DFT results

| compound | space group | method | formation energy [eV/atom] |
|---|---|---|---|
| YTiNi2 | No. 123 | r²SCAN | -0.33 |
| MgMnRhPt | F-43m | r²SCAN | -0.66 |
| CsCrP2Se6S | No. 5 | r²SCAN+rVV10 | -0.57 |
| Mg3ZrCu8 | No. 156 | r²SCAN | -0.14 |
| Gd3U2O10 | No. 8 | r²SCAN+U | -3.69 |
| YCu3Ni4O12 | No. 204 | r²SCAN+U | -1.22 |
| ordered Sr0.5Ca0.5Pd | No. 38 | r²SCAN | -0.62 |
| La2Cu3Ge | No. 69 | r²SCAN | -0.42 |
| La6Rh2C | P21/c | r²SCAN | -0.45 |
| La2YAs3 | P-3m1 | r²SCAN+rVV10 | -1.82 |
| N2SeS2O2 | No. 15 | r²SCAN+rVV10 | -0.11 |
| ZrMn6GaGe5 | No. 187 | r²SCAN | -0.29 |